r2SCAN predicts that Zr₈SeS₃ (space group Imm2, no. 44) has a mean bond length at the Se site for 6-fold coordination of 2.730 Å.